Relaxed structures from a DFT study of an adlayer of atomic Cl on Al-terminated NiAl(100)

They can include metastable forms and reference structures, such as a clean host or a free molecule. Learned potentials proposed many of the starting structures, and made any amorphous part.

A slab (Al48Cl7Ni36), relaxed in rev-vdW-DF2 with the first 48 atoms held:
91
Lattice="10.3862 0 0 -3.9947 9.5872 0 0 0 25" pbc="T T F"
Al 1.997 0.4 6
Al 5.992 1.198 6
Al -0.399 1.997 6
Al 3.595 2.796 6
Al 7.59 3.595 6
Al 1.198 4.394 6
Al 5.193 5.193 6
Al -1.198 5.992 6
Al 2.796 6.791 6
Al 6.791 7.59 6
Al 0.399 8.389 6
Al 4.394 9.188 6
Ni 0 0 7.44
Ni 3.995 0.799 7.44
Ni 7.989 1.598 7.44
Ni 1.598 2.397 7.44
Ni 5.593 3.196 7.44
Ni -0.799 3.995 7.44
Ni 3.196 4.794 7.44
Ni 7.19 5.593 7.44
Ni 0.799 6.392 7.44
Ni 4.794 7.19 7.44
Ni -1.598 7.989 7.44
Ni 2.397 8.788 7.44
Al 1.997 0.4 8.881
Al 5.992 1.198 8.881
Al -0.399 1.997 8.881
Al 3.595 2.796 8.881
Al 7.59 3.595 8.881
Al 1.198 4.394 8.881
Al 5.193 5.193 8.881
Al -1.198 5.992 8.881
Al 2.796 6.791 8.881
Al 6.791 7.59 8.881
Al 0.399 8.389 8.881
Al 4.394 9.188 8.881
Ni 0 0 10.321
Ni 3.995 0.799 10.321
Ni 7.989 1.598 10.321
Ni 1.598 2.397 10.321
Ni 5.593 3.196 10.321
Ni -0.799 3.995 10.321
Ni 3.196 4.794 10.321
Ni 7.19 5.593 10.321
Ni 0.799 6.392 10.321
Ni 4.794 7.19 10.321
Ni -1.598 7.989 10.321
Ni 2.397 8.788 10.321
Al 1.232 4.38 11.727
Al 5.234 5.17 11.729
Al -1.168 6.003 11.719
Al 2.81 6.81 11.703
Al 6.796 7.591 11.718
Al 0.369 8.403 11.733
Al 4.376 9.193 11.732
Al 1.974 0.403 11.76
Al 5.947 1.223 11.763
Al -0.425 1.983 11.754
Al 3.597 2.795 11.771
Al 7.597 3.569 11.752
Ni 4.828 7.174 13.116
Ni 7.9 1.552 13.244
Ni 1.556 2.364 13.231
Ni -0.734 4.01 13.196
Ni 3.273 4.843 13.187
Ni 7.277 5.58 13.168
Ni 0.871 6.403 13.168
Ni -1.642 7.996 13.202
Ni 2.323 8.822 13.174
Ni 3.909 0.81 13.324
Ni 6.339 9.558 13.3
Ni 5.607 3.196 13.359
Al 1.271 4.407 14.533
Al -1.118 6.011 14.535
Al 2.844 6.834 14.507
Al -0.468 1.993 14.585
Al 3.548 2.859 14.614
Al 7.67 3.593 14.574
Al 5.28 5.233 14.561
Al 6.777 7.538 14.555
Al 0.351 8.347 14.557
Al 4.33 9.125 14.555
Al 1.932 0.385 14.678
Al 5.913 1.18 14.686
Cl 8.874 2.853 16.535
Cl 2.369 3.771 16.53
Cl 6.229 6.296 16.509
Cl -0.322 7.073 16.504
Cl 3.423 7.95 16.48
Cl 1.612 0.332 16.83
Cl 5.61 1.329 16.839

A slab (Al48Cl7Ni36), relaxed in rev-vdW-DF2 with the first 48 atoms held:
91
Lattice="10.3862 0 0 -3.9947 9.5872 0 0 0 25" pbc="T T F"
Al 1.997 0.4 6
Al 5.992 1.198 6
Al -0.399 1.997 6
Al 3.595 2.796 6
Al 7.59 3.595 6
Al 1.198 4.394 6
Al 5.193 5.193 6
Al -1.198 5.992 6
Al 2.796 6.791 6
Al 6.791 7.59 6
Al 0.399 8.389 6
Al 4.394 9.188 6
Ni 0 0 7.44
Ni 3.995 0.799 7.44
Ni 7.989 1.598 7.44
Ni 1.598 2.397 7.44
Ni 5.593 3.196 7.44
Ni -0.799 3.995 7.44
Ni 3.196 4.794 7.44
Ni 7.19 5.593 7.44
Ni 0.799 6.392 7.44
Ni 4.794 7.19 7.44
Ni -1.598 7.989 7.44
Ni 2.397 8.788 7.44
Al 1.997 0.4 8.881
Al 5.992 1.198 8.881
Al -0.399 1.997 8.881
Al 3.595 2.796 8.881
Al 7.59 3.595 8.881
Al 1.198 4.394 8.881
Al 5.193 5.193 8.881
Al -1.198 5.992 8.881
Al 2.796 6.791 8.881
Al 6.791 7.59 8.881
Al 0.399 8.389 8.881
Al 4.394 9.188 8.881
Ni 0 0 10.321
Ni 3.995 0.799 10.321
Ni 7.989 1.598 10.321
Ni 1.598 2.397 10.321
Ni 5.593 3.196 10.321
Ni -0.799 3.995 10.321
Ni 3.196 4.794 10.321
Ni 7.19 5.593 10.321
Ni 0.799 6.392 10.321
Ni 4.794 7.19 10.321
Ni -1.598 7.989 10.321
Ni 2.397 8.788 10.321
Al 1.975 0.405 11.745
Al -0.434 2.002 11.746
Al 1.225 4.387 11.731
Al 5.24 5.171 11.744
Al -1.184 5.998 11.735
Al 2.81 6.804 11.713
Al 6.801 7.587 11.712
Al 0.388 8.399 11.725
Al 4.378 9.181 11.734
Al 5.955 1.212 11.757
Al 3.592 2.796 11.76
Al 7.601 3.578 11.764
Ni 4.823 7.155 13.146
Ni 10.331 0.013 13.243
Ni 7.904 1.545 13.246
Ni 1.541 2.371 13.205
Ni -0.744 4.033 13.225
Ni 3.28 4.836 13.19
Ni 0.848 6.404 13.179
Ni -1.587 8.011 13.165
Ni 2.343 8.81 13.19
Ni 3.921 0.802 13.297
Ni 5.605 3.187 13.307
Ni 7.263 5.551 13.268
Al 1.276 4.408 14.538
Al 2.841 6.829 14.526
Al 6.806 7.585 14.451
Al 1.935 0.391 14.639
Al -0.466 2 14.578
Al 3.537 2.835 14.583
Al 7.653 3.571 14.615
Al 5.258 5.197 14.638
Al -1.14 6.04 14.576
Al 0.368 8.358 14.565
Al 4.358 9.118 14.564
Al 5.915 1.186 14.674
Cl 8.88 2.813 16.542
Cl 2.331 3.701 16.506
Cl -0.297 7.123 16.517
Cl 3.578 7.94 16.486
Cl 1.53 0.265 16.78
Cl 5.607 1.24 16.824
Cl 5.654 5.155 16.784

A slab (Al48Cl7Ni36), relaxed in rev-vdW-DF2 with the first 48 atoms held:
91
Lattice="10.3862 0 0 -3.9947 9.5872 0 0 0 25" pbc="T T F"
Al 1.997 0.4 6
Al 5.992 1.198 6
Al -0.399 1.997 6
Al 3.595 2.796 6
Al 7.59 3.595 6
Al 1.198 4.394 6
Al 5.193 5.193 6
Al -1.198 5.992 6
Al 2.796 6.791 6
Al 6.791 7.59 6
Al 0.399 8.389 6
Al 4.394 9.188 6
Ni 0 0 7.44
Ni 3.995 0.799 7.44
Ni 7.989 1.598 7.44
Ni 1.598 2.397 7.44
Ni 5.593 3.196 7.44
Ni -0.799 3.995 7.44
Ni 3.196 4.794 7.44
Ni 7.19 5.593 7.44
Ni 0.799 6.392 7.44
Ni 4.794 7.19 7.44
Ni -1.598 7.989 7.44
Ni 2.397 8.788 7.44
Al 1.997 0.4 8.881
Al 5.992 1.198 8.881
Al -0.399 1.997 8.881
Al 3.595 2.796 8.881
Al 7.59 3.595 8.881
Al 1.198 4.394 8.881
Al 5.193 5.193 8.881
Al -1.198 5.992 8.881
Al 2.796 6.791 8.881
Al 6.791 7.59 8.881
Al 0.399 8.389 8.881
Al 4.394 9.188 8.881
Ni 0 0 10.321
Ni 3.995 0.799 10.321
Ni 7.989 1.598 10.321
Ni 1.598 2.397 10.321
Ni 5.593 3.196 10.321
Ni -0.799 3.995 10.321
Ni 3.196 4.794 10.321
Ni 7.19 5.593 10.321
Ni 0.799 6.392 10.321
Ni 4.794 7.19 10.321
Ni -1.598 7.989 10.321
Ni 2.397 8.788 10.321
Al 6.007 1.215 11.718
Al 3.557 2.82 11.739
Al 7.603 3.581 11.722
Al 1.186 4.383 11.749
Al 5.194 5.188 11.721
Al -1.199 5.966 11.74
Al 2.799 6.821 11.72
Al 0.374 8.414 11.724
Al 4.416 9.173 11.747
Al 1.989 0.407 11.778
Al -0.369 1.962 11.778
Al 6.795 7.589 11.752
Ni 5.561 3.2 13.145
Ni 4.018 0.879 13.182
Ni 8.032 1.539 13.228
Ni -0.769 3.922 13.21
Ni 3.166 4.862 13.177
Ni 7.182 5.58 13.248
Ni 0.791 6.442 13.176
Ni 4.822 7.146 13.194
Ni -1.62 7.94 13.209
Ni 2.373 8.853 13.172
Ni 1.573 2.402 13.404
Ni -3.967 9.535 13.358
Al 7.579 3.564 14.466
Al 2.78 6.855 14.528
Al 0.373 8.441 14.518
Al 2.08 0.372 14.617
Al 6.008 1.242 14.582
Al 3.6 2.886 14.584
Al 1.174 4.471 14.586
Al 5.177 5.154 14.563
Al -1.176 5.933 14.569
Al 4.357 9.11 14.585
Al -0.425 1.941 14.722
Al 6.8 7.535 14.671
Cl 4.302 4.191 16.511
Cl 0.02 5.323 16.523
Cl 3.469 7.862 16.498
Cl -0.681 9.178 16.507
Cl 6.323 1.53 16.717
Cl 6.885 7.153 16.811
Cl -0.377 1.784 16.882

A slab (Al48Cl8Ni36), relaxed in rev-vdW-DF2 with the first 48 atoms held:
92
Lattice="10.3862 0 0 -3.9947 9.5872 0 0 0 25" pbc="T T F"
Al 1.997 0.4 6
Al 5.992 1.198 6
Al -0.399 1.997 6
Al 3.595 2.796 6
Al 7.59 3.595 6
Al 1.198 4.394 6
Al 5.193 5.193 6
Al -1.198 5.992 6
Al 2.796 6.791 6
Al 6.791 7.59 6
Al 0.399 8.389 6
Al 4.394 9.188 6
Ni 0 0 7.44
Ni 3.995 0.799 7.44
Ni 7.989 1.598 7.44
Ni 1.598 2.397 7.44
Ni 5.593 3.196 7.44
Ni -0.799 3.995 7.44
Ni 3.196 4.794 7.44
Ni 7.19 5.593 7.44
Ni 0.799 6.392 7.44
Ni 4.794 7.19 7.44
Ni -1.598 7.989 7.44
Ni 2.397 8.788 7.44
Al 1.997 0.4 8.881
Al 5.992 1.198 8.881
Al -0.399 1.997 8.881
Al 3.595 2.796 8.881
Al 7.59 3.595 8.881
Al 1.198 4.394 8.881
Al 5.193 5.193 8.881
Al -1.198 5.992 8.881
Al 2.796 6.791 8.881
Al 6.791 7.59 8.881
Al 0.399 8.389 8.881
Al 4.394 9.188 8.881
Ni 0 0 10.321
Ni 3.995 0.799 10.321
Ni 7.989 1.598 10.321
Ni 1.598 2.397 10.321
Ni 5.593 3.196 10.321
Ni -0.799 3.995 10.321
Ni 3.196 4.794 10.321
Ni 7.19 5.593 10.321
Ni 0.799 6.392 10.321
Ni 4.794 7.19 10.321
Ni -1.598 7.989 10.321
Ni 2.397 8.788 10.321
Al 2.022 0.383 11.74
Al 5.968 1.214 11.74
Al -0.413 2.007 11.715
Al 3.603 2.791 11.742
Al 7.583 3.6 11.742
Al 1.212 4.385 11.715
Al 5.217 5.177 11.74
Al -1.223 6.008 11.74
Al 2.782 6.8 11.715
Al 6.798 7.585 11.742
Al 0.392 8.394 11.742
Al 4.408 9.178 11.715
Ni 0.038 0.018 13.162
Ni 7.952 1.58 13.161
Ni 1.596 2.355 13.161
Ni -0.797 4.036 13.161
Ni 3.233 4.811 13.162
Ni 0.761 6.374 13.161
Ni 4.792 7.149 13.161
Ni 2.398 8.83 13.161
Ni 3.995 0.799 13.281
Ni 5.593 3.196 13.281
Ni 7.19 5.592 13.28
Ni -1.598 7.989 13.281
Al -0.421 2.012 14.499
Al 1.22 4.38 14.499
Al 2.775 6.805 14.499
Al 4.416 9.173 14.499
Al 2.006 0.394 14.648
Al 5.984 1.204 14.648
Al 3.531 2.839 14.58
Al 7.654 3.553 14.58
Al 5.201 5.188 14.648
Al -1.207 5.997 14.648
Al 6.727 7.633 14.58
Al 0.464 8.346 14.58
Cl 8.963 2.679 16.462
Cl 2.222 3.711 16.462
Cl 1.773 7.473 16.462
Cl 5.418 8.505 16.462
Cl 2.161 0.29 16.8
Cl 5.829 1.307 16.8
Cl 5.356 5.084 16.8
Cl -1.362 6.1 16.799

A slab (Al48Cl8Ni36), relaxed in rev-vdW-DF2 with the first 48 atoms held:
92
Lattice="10.3862 0 0 -3.9947 9.5872 0 0 0 25" pbc="T T F"
Al 1.997 0.4 6
Al 5.992 1.198 6
Al -0.399 1.997 6
Al 3.595 2.796 6
Al 7.59 3.595 6
Al 1.198 4.394 6
Al 5.193 5.193 6
Al -1.198 5.992 6
Al 2.796 6.791 6
Al 6.791 7.59 6
Al 0.399 8.389 6
Al 4.394 9.188 6
Ni 0 0 7.44
Ni 3.995 0.799 7.44
Ni 7.989 1.598 7.44
Ni 1.598 2.397 7.44
Ni 5.593 3.196 7.44
Ni -0.799 3.995 7.44
Ni 3.196 4.794 7.44
Ni 7.19 5.593 7.44
Ni 0.799 6.392 7.44
Ni 4.794 7.19 7.44
Ni -1.598 7.989 7.44
Ni 2.397 8.788 7.44
Al 1.997 0.4 8.881
Al 5.992 1.198 8.881
Al -0.399 1.997 8.881
Al 3.595 2.796 8.881
Al 7.59 3.595 8.881
Al 1.198 4.394 8.881
Al 5.193 5.193 8.881
Al -1.198 5.992 8.881
Al 2.796 6.791 8.881
Al 6.791 7.59 8.881
Al 0.399 8.389 8.881
Al 4.394 9.188 8.881
Ni 0 0 10.321
Ni 3.995 0.799 10.321
Ni 7.989 1.598 10.321
Ni 1.598 2.397 10.321
Ni 5.593 3.196 10.321
Ni -0.799 3.995 10.321
Ni 3.196 4.794 10.321
Ni 7.19 5.593 10.321
Ni 0.799 6.392 10.321
Ni 4.794 7.19 10.321
Ni -1.598 7.989 10.321
Ni 2.397 8.788 10.321
Al 1.974 0.415 11.739
Al 5.978 1.208 11.715
Al -0.392 1.993 11.742
Al 3.588 2.801 11.742
Al 7.604 3.586 11.715
Al 1.222 4.378 11.739
Al 5.169 5.209 11.739
Al -1.212 6.002 11.715
Al 2.803 6.786 11.742
Al 6.784 7.595 11.742
Al 0.413 8.38 11.715
Al 4.418 9.172 11.739
Ni 3.958 0.781 13.162
Ni 7.987 1.557 13.162
Ni 5.594 3.237 13.162
Ni -0.762 4.013 13.162
Ni 7.154 5.575 13.162
Ni 0.797 6.351 13.162
Ni -1.596 8.03 13.162
Ni 2.433 8.806 13.162
Ni 0 0 13.277
Ni 1.598 2.397 13.277
Ni 3.196 4.794 13.277
Ni 4.794 7.191 13.277
Al 5.97 1.213 14.5
Al 7.612 3.581 14.499
Al -1.22 6.007 14.5
Al 0.421 8.374 14.5
Al 1.989 0.406 14.645
Al -0.463 2.04 14.581
Al 3.658 2.755 14.582
Al 1.207 4.388 14.644
Al 5.184 5.199 14.645
Al 2.734 6.833 14.582
Al 6.854 7.549 14.582
Al 4.403 9.182 14.644
Cl 4.968 1.882 16.462
Cl 8.614 2.913 16.462
Cl -2.223 6.674 16.462
Cl 1.424 7.706 16.463
Cl 1.826 0.514 16.796
Cl 1.374 4.274 16.795
Cl 5.015 5.312 16.796
Cl 4.573 9.072 16.795

A slab (Al48Cl8Ni36), relaxed in rev-vdW-DF2 with the first 48 atoms held:
92
Lattice="10.3862 0 0 -3.9947 9.5872 0 0 0 25" pbc="T T F"
Al 1.997 0.4 6
Al 5.992 1.198 6
Al -0.399 1.997 6
Al 3.595 2.796 6
Al 7.59 3.595 6
Al 1.198 4.394 6
Al 5.193 5.193 6
Al -1.198 5.992 6
Al 2.796 6.791 6
Al 6.791 7.59 6
Al 0.399 8.389 6
Al 4.394 9.188 6
Ni 0 0 7.44
Ni 3.995 0.799 7.44
Ni 7.989 1.598 7.44
Ni 1.598 2.397 7.44
Ni 5.593 3.196 7.44
Ni -0.799 3.995 7.44
Ni 3.196 4.794 7.44
Ni 7.19 5.593 7.44
Ni 0.799 6.392 7.44
Ni 4.794 7.19 7.44
Ni -1.598 7.989 7.44
Ni 2.397 8.788 7.44
Al 1.997 0.4 8.881
Al 5.992 1.198 8.881
Al -0.399 1.997 8.881
Al 3.595 2.796 8.881
Al 7.59 3.595 8.881
Al 1.198 4.394 8.881
Al 5.193 5.193 8.881
Al -1.198 5.992 8.881
Al 2.796 6.791 8.881
Al 6.791 7.59 8.881
Al 0.399 8.389 8.881
Al 4.394 9.188 8.881
Ni 0 0 10.321
Ni 3.995 0.799 10.321
Ni 7.989 1.598 10.321
Ni 1.598 2.397 10.321
Ni 5.593 3.196 10.321
Ni -0.799 3.995 10.321
Ni 3.196 4.794 10.321
Ni 7.19 5.593 10.321
Ni 0.799 6.392 10.321
Ni 4.794 7.19 10.321
Ni -1.598 7.989 10.321
Ni 2.397 8.788 10.321
Al 1.986 0.378 11.727
Al 6.008 1.187 11.714
Al -0.399 1.997 11.738
Al 3.579 2.807 11.715
Al 7.601 3.616 11.727
Al 1.209 4.387 11.744
Al 5.208 5.212 11.727
Al -1.174 5.976 11.743
Al 2.797 6.791 11.738
Al 6.767 7.606 11.744
Al 0.385 8.37 11.727
Al 4.385 9.194 11.744
Ni 3.996 0.801 13.134
Ni 5.591 3.194 13.135
Ni 8.008 1.644 13.18
Ni 1.579 2.35 13.181
Ni 3.232 4.829 13.181
Ni 7.223 5.64 13.183
Ni -1.629 7.942 13.183
Ni 2.361 8.753 13.18
Ni 10.341 0.015 13.263
Ni -0.752 3.979 13.261
Ni 0.831 6.354 13.261
Ni 4.763 7.227 13.263
Al 2.03 0.358 14.54
Al 5.987 1.202 14.502
Al 3.601 2.792 14.503
Al 7.559 3.636 14.538
Al 5.244 5.179 14.54
Al 0.35 8.402 14.538
Al 1.286 4.336 14.599
Al -1.166 5.97 14.628
Al 6.76 7.611 14.629
Al 4.307 9.246 14.597
Al -0.4 1.998 14.654
Al 2.796 6.791 14.653
Cl 6.954 0.557 16.475
Cl 2.638 3.434 16.477
Cl 6.31 4.265 16.46
Cl -0.711 9.312 16.46
Cl -0.4 2 16.81
Cl -0.841 5.754 16.756
Cl 2.796 6.791 16.81
Cl 6.443 7.822 16.759

A slab (Al48Cl8Ni36), relaxed in rev-vdW-DF2 with the first 48 atoms held:
92
Lattice="10.3862 0 0 -3.9947 9.5872 0 0 0 25" pbc="T T F"
Al 1.997 0.4 6
Al 5.992 1.198 6
Al -0.399 1.997 6
Al 3.595 2.796 6
Al 7.59 3.595 6
Al 1.198 4.394 6
Al 5.193 5.193 6
Al -1.198 5.992 6
Al 2.796 6.791 6
Al 6.791 7.59 6
Al 0.399 8.389 6
Al 4.394 9.188 6
Ni 0 0 7.44
Ni 3.995 0.799 7.44
Ni 7.989 1.598 7.44
Ni 1.598 2.397 7.44
Ni 5.593 3.196 7.44
Ni -0.799 3.995 7.44
Ni 3.196 4.794 7.44
Ni 7.19 5.593 7.44
Ni 0.799 6.392 7.44
Ni 4.794 7.19 7.44
Ni -1.598 7.989 7.44
Ni 2.397 8.788 7.44
Al 1.997 0.4 8.881
Al 5.992 1.198 8.881
Al -0.399 1.997 8.881
Al 3.595 2.796 8.881
Al 7.59 3.595 8.881
Al 1.198 4.394 8.881
Al 5.193 5.193 8.881
Al -1.198 5.992 8.881
Al 2.796 6.791 8.881
Al 6.791 7.59 8.881
Al 0.399 8.389 8.881
Al 4.394 9.188 8.881
Ni 0 0 10.321
Ni 3.995 0.799 10.321
Ni 7.989 1.598 10.321
Ni 1.598 2.397 10.321
Ni 5.593 3.196 10.321
Ni -0.799 3.995 10.321
Ni 3.196 4.794 10.321
Ni 7.19 5.593 10.321
Ni 0.799 6.392 10.321
Ni 4.794 7.19 10.321
Ni -1.598 7.989 10.321
Ni 2.397 8.788 10.321
Al 1.973 0.429 11.723
Al 6.001 1.192 11.724
Al 3.574 2.788 11.734
Al 1.196 4.392 11.746
Al 5.211 5.168 11.739
Al -1.178 5.99 11.735
Al 2.833 6.774 11.728
Al 6.792 7.613 11.721
Al 0.398 8.367 11.701
Al 4.394 9.188 11.74
Al -0.44 2.019 11.763
Al 7.592 3.603 11.764
Ni 3.997 0.757 13.136
Ni -1.608 8.032 13.14
Ni 10.344 0.046 13.246
Ni 1.519 2.431 13.191
Ni 5.57 3.126 13.196
Ni 7.228 5.659 13.184
Ni 0.868 6.378 13.155
Ni 4.859 7.165 13.176
Ni 2.388 8.761 13.151
Ni 7.94 1.593 13.268
Ni -0.803 4.032 13.34
Ni 3.225 4.75 13.27
Al 1.986 0.421 14.53
Al 0.402 8.368 14.503
Al 5.964 1.151 14.609
Al 3.545 2.704 14.56
Al 7.551 3.651 14.598
Al 1.219 4.416 14.643
Al 5.236 5.144 14.552
Al -1.14 6.088 14.561
Al 2.847 6.774 14.553
Al 6.813 7.635 14.595
Al 4.348 9.121 14.579
Al -0.469 1.997 14.672
Cl 2.701 1.43 16.449
Cl 6.372 4.476 16.497
Cl -0.255 7.38 16.455
Cl 3.538 7.791 16.476
Cl 6.881 7.956 16.736
Cl 5.966 1.099 16.766
Cl 9.569 1.941 16.804
Cl 1.626 4.632 16.765

A slab (Al48Cl9Ni36), relaxed in rev-vdW-DF2 with the first 48 atoms held:
93
Lattice="10.3862 0 0 -3.9947 9.5872 0 0 0 25" pbc="T T F"
Al 1.997 0.4 6
Al 5.992 1.198 6
Al -0.399 1.997 6
Al 3.595 2.796 6
Al 7.59 3.595 6
Al 1.198 4.394 6
Al 5.193 5.193 6
Al -1.198 5.992 6
Al 2.796 6.791 6
Al 6.791 7.59 6
Al 0.399 8.389 6
Al 4.394 9.188 6
Ni 0 0 7.44
Ni 3.995 0.799 7.44
Ni 7.989 1.598 7.44
Ni 1.598 2.397 7.44
Ni 5.593 3.196 7.44
Ni -0.799 3.995 7.44
Ni 3.196 4.794 7.44
Ni 7.19 5.593 7.44
Ni 0.799 6.392 7.44
Ni 4.794 7.19 7.44
Ni -1.598 7.989 7.44
Ni 2.397 8.788 7.44
Al 1.997 0.4 8.881
Al 5.992 1.198 8.881
Al -0.399 1.997 8.881
Al 3.595 2.796 8.881
Al 7.59 3.595 8.881
Al 1.198 4.394 8.881
Al 5.193 5.193 8.881
Al -1.198 5.992 8.881
Al 2.796 6.791 8.881
Al 6.791 7.59 8.881
Al 0.399 8.389 8.881
Al 4.394 9.188 8.881
Ni 0 0 10.321
Ni 3.995 0.799 10.321
Ni 7.989 1.598 10.321
Ni 1.598 2.397 10.321
Ni 5.593 3.196 10.321
Ni -0.799 3.995 10.321
Ni 3.196 4.794 10.321
Ni 7.19 5.593 10.321
Ni 0.799 6.392 10.321
Ni 4.794 7.19 10.321
Ni -1.598 7.989 10.321
Ni 2.397 8.788 10.321
Al 2.003 0.408 11.727
Al 5.992 1.199 11.717
Al -0.405 1.989 11.727
Al 3.595 2.797 11.736
Al 7.596 3.604 11.727
Al 1.198 4.394 11.717
Al 5.187 5.185 11.727
Al -1.198 5.992 11.736
Al 2.802 6.8 11.727
Al 6.791 7.59 11.717
Al 0.394 8.38 11.727
Al 4.394 9.188 11.736
Ni 4.015 0.815 13.181
Ni 7.969 1.583 13.181
Ni 1.604 2.422 13.181
Ni 5.586 3.172 13.181
Ni -0.779 4.011 13.181
Ni 3.175 4.779 13.181
Ni 7.197 5.618 13.181
Ni 0.793 6.368 13.181
Ni 4.814 7.206 13.181
Ni -1.618 7.975 13.181
Ni 2.403 8.813 13.181
Ni 6.385 9.563 13.181
Al 2.005 0.412 14.52
Al -0.407 1.987 14.518
Al 7.598 3.607 14.519
Al 5.186 5.183 14.518
Al 2.804 6.803 14.519
Al 0.392 8.378 14.518
Al 5.992 1.199 14.599
Al 1.198 4.395 14.599
Al 6.791 7.591 14.599
Al 3.595 2.797 14.687
Al -1.198 5.993 14.687
Al 4.394 9.189 14.687
Cl 9.384 1.095 16.494
Cl 2.608 1.316 16.491
Cl 4.591 4.29 16.494
Cl 8.201 4.512 16.49
Cl -0.202 7.486 16.494
Cl 3.408 7.708 16.49
Cl 5.996 1.205 16.758
Cl 1.203 4.4 16.758
Cl 6.795 7.596 16.758

A slab (Al48Cl9Ni36), relaxed in rev-vdW-DF2 with the first 48 atoms held:
93
Lattice="10.3862 0 0 -3.9947 9.5872 0 0 0 25" pbc="T T F"
Al 1.997 0.4 6
Al 5.992 1.198 6
Al -0.399 1.997 6
Al 3.595 2.796 6
Al 7.59 3.595 6
Al 1.198 4.394 6
Al 5.193 5.193 6
Al -1.198 5.992 6
Al 2.796 6.791 6
Al 6.791 7.59 6
Al 0.399 8.389 6
Al 4.394 9.188 6
Ni 0 0 7.44
Ni 3.995 0.799 7.44
Ni 7.989 1.598 7.44
Ni 1.598 2.397 7.44
Ni 5.593 3.196 7.44
Ni -0.799 3.995 7.44
Ni 3.196 4.794 7.44
Ni 7.19 5.593 7.44
Ni 0.799 6.392 7.44
Ni 4.794 7.19 7.44
Ni -1.598 7.989 7.44
Ni 2.397 8.788 7.44
Al 1.997 0.4 8.881
Al 5.992 1.198 8.881
Al -0.399 1.997 8.881
Al 3.595 2.796 8.881
Al 7.59 3.595 8.881
Al 1.198 4.394 8.881
Al 5.193 5.193 8.881
Al -1.198 5.992 8.881
Al 2.796 6.791 8.881
Al 6.791 7.59 8.881
Al 0.399 8.389 8.881
Al 4.394 9.188 8.881
Ni 0 0 10.321
Ni 3.995 0.799 10.321
Ni 7.989 1.598 10.321
Ni 1.598 2.397 10.321
Ni 5.593 3.196 10.321
Ni -0.799 3.995 10.321
Ni 3.196 4.794 10.321
Ni 7.19 5.593 10.321
Ni 0.799 6.392 10.321
Ni 4.794 7.19 10.321
Ni -1.598 7.989 10.321
Ni 2.397 8.788 10.321
Al 1.994 0.394 11.733
Al 5.996 1.204 11.733
Al -0.39 2.012 11.724
Al 3.586 2.782 11.724
Al 7.587 3.59 11.733
Al 1.202 4.399 11.733
Al 5.203 5.207 11.723
Al -1.208 5.978 11.724
Al 2.793 6.785 11.733
Al 6.795 7.595 11.733
Al 0.409 8.403 11.723
Al 4.385 9.173 11.723
Ni 10.354 0.021 13.154
Ni 3.994 0.799 13.21
Ni 8.021 1.576 13.155
Ni 1.597 2.397 13.21
Ni 5.561 3.216 13.155
Ni -0.799 3.994 13.209
Ni 3.227 4.773 13.154
Ni 7.19 5.592 13.21
Ni 0.768 6.413 13.154
Ni 4.794 7.19 13.21
Ni -1.567 7.968 13.155
Ni 2.397 8.788 13.209
Al 1.976 0.369 14.562
Al 6.012 1.227 14.562
Al -0.387 2.015 14.594
Al 3.582 2.777 14.593
Al 7.569 3.564 14.562
Al 1.219 4.425 14.561
Al 5.205 5.211 14.594
Al -1.211 5.972 14.593
Al 2.776 6.761 14.562
Al 6.811 7.62 14.562
Al 0.412 8.407 14.593
Al 4.382 9.169 14.593
Cl 6.791 2.392 16.426
Cl 1.995 5.592 16.426
Cl -2.798 8.786 16.426
Cl -0.17 2.342 16.713
Cl 3.361 2.446 16.712
Cl 5.421 5.535 16.713
Cl -1.433 5.64 16.711
Cl 0.627 8.735 16.712
Cl 4.16 8.834 16.711

A slab (Al48Cl9Ni36), relaxed in rev-vdW-DF2 with the first 48 atoms held:
93
Lattice="10.3862 0 0 -3.9947 9.5872 0 0 0 25" pbc="T T F"
Al 1.997 0.4 6
Al 5.992 1.198 6
Al -0.399 1.997 6
Al 3.595 2.796 6
Al 7.59 3.595 6
Al 1.198 4.394 6
Al 5.193 5.193 6
Al -1.198 5.992 6
Al 2.796 6.791 6
Al 6.791 7.59 6
Al 0.399 8.389 6
Al 4.394 9.188 6
Ni 0 0 7.44
Ni 3.995 0.799 7.44
Ni 7.989 1.598 7.44
Ni 1.598 2.397 7.44
Ni 5.593 3.196 7.44
Ni -0.799 3.995 7.44
Ni 3.196 4.794 7.44
Ni 7.19 5.593 7.44
Ni 0.799 6.392 7.44
Ni 4.794 7.19 7.44
Ni -1.598 7.989 7.44
Ni 2.397 8.788 7.44
Al 1.997 0.4 8.881
Al 5.992 1.198 8.881
Al -0.399 1.997 8.881
Al 3.595 2.796 8.881
Al 7.59 3.595 8.881
Al 1.198 4.394 8.881
Al 5.193 5.193 8.881
Al -1.198 5.992 8.881
Al 2.796 6.791 8.881
Al 6.791 7.59 8.881
Al 0.399 8.389 8.881
Al 4.394 9.188 8.881
Ni 0 0 10.321
Ni 3.995 0.799 10.321
Ni 7.989 1.598 10.321
Ni 1.598 2.397 10.321
Ni 5.593 3.196 10.321
Ni -0.799 3.995 10.321
Ni 3.196 4.794 10.321
Ni 7.19 5.593 10.321
Ni 0.799 6.392 10.321
Ni 4.794 7.19 10.321
Ni -1.598 7.989 10.321
Ni 2.397 8.788 10.321
Al 2.006 0.413 11.723
Al 5.982 1.183 11.724
Al -0.404 1.991 11.733
Al 3.598 2.801 11.733
Al 7.599 3.609 11.723
Al 1.188 4.379 11.724
Al 5.189 5.187 11.733
Al -1.195 5.997 11.733
Al 2.805 6.805 11.723
Al 6.781 7.574 11.724
Al 0.395 8.383 11.733
Al 4.397 9.192 11.733
Ni 3.993 0.797 13.209
Ni 7.957 1.618 13.154
Ni 1.596 2.394 13.209
Ni 5.624 3.174 13.154
Ni -0.801 3.992 13.209
Ni 3.163 4.814 13.154
Ni 7.189 5.59 13.209
Ni 0.83 6.37 13.154
Ni 4.792 7.188 13.21
Ni -1.63 8.01 13.154
Ni 2.395 8.786 13.209
Ni -3.963 9.565 13.155
Al 2.009 0.417 14.595
Al 5.978 1.178 14.592
Al -0.421 1.965 14.565
Al 3.614 2.825 14.558
Al 7.601 3.613 14.595
Al 1.184 4.374 14.592
Al 5.171 5.161 14.565
Al -1.18 6.021 14.558
Al 2.807 6.808 14.595
Al 6.777 7.57 14.592
Al 0.378 8.357 14.565
Al 4.413 9.216 14.558
Cl 9.178 0.788 16.426
Cl 4.386 3.982 16.426
Cl -0.408 7.178 16.426
Cl 2.21 0.725 16.717
Cl 5.744 0.832 16.707
Cl 7.806 3.92 16.717
Cl 0.954 4.03 16.708
Cl 3.013 7.119 16.717
Cl 6.544 7.222 16.708
